Simulation summary

## tin monophosphide (#8)
vdW-DF3-opt1 results
mean atomic volume: 26 Å³ per atom

## W2AlSi3 (P4mm)
PET-OMat-S (machine-learned potential) results
mean atomic volume: 14 Å³ per atom

## dimolybdenum trioxide (#167)
PET-MAD-S 1.6 (machine-learned potential) results
mean atomic volume: 10 Å³ per atom

## Ba3La4O9 (R32)
r²SCAN+D3(BJ) results
mean atomic volume: 20 Å³ per atom

## Ca₂SrBaP₂O (#107)
MACE-MPA-0 (machine-learned potential) results
mean atomic volume: 25 Å³ per atom

## WTa₅ (#123)
HSE12+SOC results
mean atomic volume: 18 Å³ per atom

## ScNa₂SbS₄ (#10)
MACE-MPA-0 (machine-learned potential) results
mean atomic volume: 22 Å³ per atom

## SbBP₂ (#156)
HSE06 results
mean atomic volume: 20 Å³ per atom